Simulation summary

ScAl7N8 (Cm), Gd on Sc's site, an ordered alloy, with the pure elements as reservoirs by r2SCAN with HSE06 band edges (remark: the guest's 4f shell is frozen; not checked against measurements) -> midgap formation energy 2.00 eV, defect charge state q (E_F at midgap) 0.00 e
hydroxylated α-Al2O3(1-102) (terminal OH: 4.1 per nm², bridging OH: 4.1 per nm²), ordered monolayer of the silanetriol C6H8O3Si (O-H* + R-Si(OH)3 → O-Si(OH)2R* + H2O, R = phenyl), coverage 4.11 molecules nm⁻², 2 per surface cell by rev-vdW-DF2 (remark: this kind of calculation missed its lab check; such changes were mostly too negative; the silanes aren't cross-linked; protons moved, so the layer isn't quite the equation's product) -> Φ_coated − Φ_uncoated (step in E_vac at zero band bending) -0.17 eV
nitrogen dangling bond with three Ga neighbours plus an added F atom, near the interface of an Al2O3 on GaN(0001) stack, 1.3 Å from the Al2O3/N-face GaN(000-1) interface (interface 2), on the GaN side by HSE06 hybrid DFT (remark: one site in one model; the passivant doesn't stay bonded at the defect; the defect moves or rebonds away from this site) -> shortest bond distance from the F atom, to a neighbouring Al, charge state -1 1.844 angstrom, IAO partial charge on F (charge state -1) -0.53 e
wurtzite GaN (P63mc), Mn on Ga's site next to Zn on Ga's site, charge +1, spin 1, about Cs symmetry, nucleus: Mn with 4 N at 1.75 to 1.83 Å, part of the defect and with the most spin by DD-PBE0 on HSE06 geometries -> ∫(ρ↑ − ρ↓) dV over the atom's Voronoi cell 2.072 electrons
β-Ga2O3, lithium-zinc pair (Li_i–Zn_Ga), lowest-energy configuration for each charge state by DD-r2SCAN (remark: the supercell may bias an open shell's anisotropy; not checked against measurements) -> lowest of the three principal elastic dipole components, charge +1, Fermi level pinned to the VBM (positive = lattice dilation) 2.9 eV, intermediate principal component of the defect elastic dipole in charge state +1, Fermi energy at the valence-band maximum, positive for a defect that expands the host 8.9 eV, P_max(q = +1, E_F = E_VBM), largest eigenvalue of the elastic dipole tensor (positive = expansion) 17.7 eV
amorphous In-Ga-Zn oxide (In:Ga:Zn = 2:1:3), In atom (bonded to 5 O and 1 H; to 6 O without the defect; 2.19 Å from the defect) at an O vacancy holding two H (charge 0; as two H on metals; the missing O was bonded to 1 Ga and 3 Zn; nearest metals Zn at 1.9 Å, Zn at 2.0 Å, Zn at 2.5 Å, Ga at 3.2 Å and Zn at 3.3 Å) by HSE06 on r2SCAN geometries (remark: such values missed their lab check, which had only other elements; a learned potential made the glass) -> ¹¹⁵In C_Q -339 MHz
TiN (Fm-3m, No. 225), vacancy-mediated bismuth diffusion, substitutional on the Ti site, paired with V_Ti by r2SCAN meta-GGA (remark: not checked against measurements) -> impurity–vacancy binding energy (positive if attractive) 0.49 eV
clean Ge(111)-2×2 with adatoms, neutral N atom on Ge's site, 1.66 nm² cell by r2SCAN+rVV10 (remark: this method missed its lab check; includes a rearrangement of the surface; may include the trapping of the dopant's carrier) -> segregation energy from the sixth atomic layer to an adatom site, negative if favourable -0.32 eV, ΔE_seg from atomic layer 6 to an adatom-capped site of atomic layer 1 (top layer = 1), negative if favourable -0.69 eV, 6th-to-2nd-layer segregation energy, negative when segregation is favoured -1.25 eV
non-crystalline Ga-Zn oxide of metal composition Ga:Zn = 1:2, O atom (bonded to 4 Zn; 2.96 Å from the defect) at an O vacancy (charge 0; the missing O was bonded to 1 Ga and 3 Zn; nearest metals Zn at 1.6 Å, Zn at 1.7 Å, Ga at 1.8 Å, Zn at 2.3 Å and Zn at 3.5 Å) by HSE06 on r2SCAN geometries (remark: such values missed their lab check; a learned potential made the glass) -> ¹⁷O quadrupolar coupling constant C_Q -1.62 MHz
Pca2₁ HfO2 with 6.25% La on cation sites, compensated by vacancies on 1.56% of O sites, (001) film, +1% biaxial strain, Hf30La2O63 SQS cell, homogeneous polarization switching via the tetragonal phase by DFT-LDA (remark: the same calculation in r2SCAN+rVV10 missed its lab check; the tetragonal structure is no minimum here, so the path may pass by others; real films switch at far lower fields) -> intrinsic E_c from the steepest slope of the path (forward) 12.8 MV/cm, intrinsic coercive field from the maximum slope of the switching path, backward 9.5 MV/cm
the reaction Al(N(CH3)2)2(Cp)* → Al(N(CH3)2)(Cp)* + N(CH3)2* on Al/Ru-terminated RuAl(110) by harmonic transition-state theory on r2SCAN+rVV10//rev-vdW-DF2 (remark: the same calculation in rev-vdW-DF2 missed its lab check on barriers; an adsorbate's ring lies on the surface, and has nearly left its metal; the slab's lower magnetic state isn't used) -> log10 of the forward rate coefficient in s⁻¹ at 200 °C -0.4, log10 of the forward rate coefficient in s⁻¹ at 300 °C 2.1, log10 of the forward rate coefficient in s⁻¹ at 400 °C 3.8, log10 k_b (s⁻¹ per site, unit coverages) at 300 °C 6.3
clean C54 TiSi2(001) surface, surface Ti atom (bonded to H and 8 Si, and to C of the adsorbate; level with the adsorbate-free surface's top heavy atom) beside intact adsorbed Ta(NtBu)(NEt2)3, coverage = 0.64/nm2 by PBEsol ΔSCF on r2SCAN+rVV10 geometries (remark: its lab check passed, but had no case like this; the thin slab distorts; the surface is metastable, as it has a lower form; partly dissociated, with a bond stretched by over 18%; its calibration, in a metal, may not carry over; at best metastable, as a reacted form is lower; a bond of the surface opens) -> Ti 2p3/2 binding energy (referenced to the Fermi level, calibrated to one measured line) 453.72 eV
ferroelectric o-phase (Pca21) HfO2 (001) layer between two grounded W (110) contacts, 8 cation planes thick, bcc W strained to fit the film, abrupt single-domain model, polarization counted from cubic fluorite, with 1/2 N added for each outermost cation at its top interface, polarized away from the top interface by PBEsol on r2SCAN+rVV10 geometries (remark: not checked against measurements) -> ΔΦ_Bn (top interface, vs. stoichiometric interface) 0.06 eV
diamond-cubic Ge (Fd-3m), Hg on Ge's site, at the measured lattice, charge -1, spin 1/2, about Cs symmetry, nucleus: Ge with 4 Ge at 2.43 to 2.46 Å, 6.26 Å from the atom with the most spin by HSE06 hybrid DFT (remark: probably depends on the cell's size; sensitive to the k-mesh; the isotropic part lacks core polarization) -> isotropic hyperfine coupling A_iso of the ⁷³Ge nucleus -2.92 MHz, ⁷³Ge dipolar hyperfine constant T (A∥ = a_iso + 2T) -1.08 MHz
fluorinated monoclinic HfO2(001), with 7.6 bridging F per nm², Cl atom (in Cl3Si; bonded to Si; one of 2 alike) of reacted SiCl4 (split into Cl3Si (on Hf and O) and Cl (on Hf)), coverage 0.95 per nm² by HSE06 ΔSCF on r2SCAN+rVV10 geometries (remark: its lab check passed, but had no case like this; one of several forms of this termination; the surface is metastable, as it has a lower form; other products may be lower) -> binding energy E_b of the chlorine 2p3/2 level with respect to the vacuum level of the surface without adsorbates (calibrated to one measured line) 205.66 eV
an adatom of Cl on the Se face on free-standing monolayer WSSe (Janus 2H) by HSE06 hybrid DFT -> lowest-energy charge state for a mid-gap Fermi level -1 e, maximum stable defect charge q_max 0.00 e, lower limit of the stable charge-state range -1 e
bare Si0.5Ge0.5(100) slab with surface dimers buckled in a p(2 × 2) pattern, C atom (in C2H5Zn; bonded to 3 H and C) of reacted ZnEt2 (split into C2H5Zn (on Ge) and C2H5 (on Si)), coverage = 0.82/nm2 by r2SCAN on r2SCAN+rVV10 geometries (remark: one random arrangement of the alloy; other products may be lower) -> C Bader charge (ground state) -0.04 e, Bader charge of C with the core hole (hole charge included) -1.06 e, core-hole-induced increase in the adsorbate's Bader electron count (overestimates CT) 0.22
amorphous SiO2 slab bearing 4.1 OH per square nanometer of surface, band of the bend of CH bonded to two C and Hf (mixed with the C-C stretch of CH bonded to two C and Hf; the 4th highest in wavenumber of 6 such; 2 modes per cell) at the reacting site after the step O-H* + (O)2Hf(C5H5)(NMe2)* → (O)3Hf(C5H5)* + HNMe2 (earlier: HfCp(NMe2)3 binds at O-H and loses NMe2 as HNMe2, then the grafted group loses NMe2 as HNMe2 to another O-H), 1.5 nm² supercell by DFT (PBEsol) (remark: not checked against measurements; one small patch, and a learned potential made the glass; the product may have lower forms) -> infrared intensity I_⊥ (per cell, field perpendicular to the surface plane) 6.9 km/mol
adsorbate-free MgO(100), one impact of a neutral 25 eV Ar atom, impinging along the normal 0.1 Å from the top atom (O), path 0.09 Å from O at the top and 0.10 Å from Mg sunk 2.1 Å below the top, 0 K substrate, snapshot at maximum force on the projectile by r2SCAN meta-GGA (remark: not checked against measurements; one trajectory, not a mean) -> P.E. w.r.t. the resting slab and a non-interacting projectile 9.18 eV
a single Nb adatom on Mo(100) by transition-state theory on RPBE with PBEsol's prefactor (remark: the same calculation in r2SCAN+rVV10 missed its lab check on barriers) -> k_hop per path along the easiest direction (T = 25 °C) 4e-07 s⁻¹, k_hop per path along the easiest direction (T = 100 °C) 0.0026 s⁻¹, k_hop per path along the easiest direction (T = 250 °C) 55 s⁻¹, k_hop per path along the easiest direction (T = 400 °C) 14000 s⁻¹
AlN, zinc-sulfur pair (ZnAl–SN), charge +1, spin 1/2, about Cs symmetry, nucleus: Al with 4 N at 1.87 to 1.91 Å, 1.91 Å from the atom with the most spin, mean of 2 alike by DD-PBE0 on HSE06 geometries (remark: the isotropic part lacks core polarization) -> a_iso(²⁷Al) -24.5 MHz, ²⁷Al anisotropic hyperfine constant b (A∥ = a + 2b) 1.14 MHz
ZrO2(-111) (monoclinic, hydroxylated, bridging OH at 4.5 nm⁻²), Si atom (bonded to 2 H and 2 Cl, and to 2 O of the surface) of intact adsorbed SiH2Cl2, coverage = 0.75/nm2 by HSE06 ΔSCF on r2SCAN+rVV10 geometries (remark: its lab check passed, but had no case like this; at best metastable, as a reacted form is lower; a bond of the surface opens) -> binding energy E_b of the silicon 2p3/2 level with respect to the vacuum level of the surface without adsorbates (calibrated to one measured line) 106.37 eV
Ia-3 phase of In2O3 with tellurium incorporated at 3.12% of its indium sites (9.5×10²⁰ dopants per cm³), dopants: neutral and periodic, site neighbors: 6 O, lattice: undoped r2SCAN, site symmetry: 3, SOC: off by HSE06 on r2SCAN geometries (remark: this method missed its lab check; another form is close in energy, and other methods may prefer it) -> Burstein–Moss shift ΔE_BM (undoped host, rigid bands, same electron concentration) 1.213 eV, rigid-band electron optical effective mass of the undoped host at equal carrier density 0.375 m_0, unscreened plasma energy of the undoped host in the rigid-band approximation at the same electron concentration 1.87 eV
entrance-channel complex of the gas-phase Al(CH3)2Cl + H2O2 → Al(CH3)(OOH)Cl + CH4 protolysis, spin-zero state by PW6B95-D3(BJ)//ωB97X-D3(BJ) (remark: not checked against measurements) -> enthalpy minus the summed enthalpies of the isolated reactants, all at 298 K -80.4 kJ/mol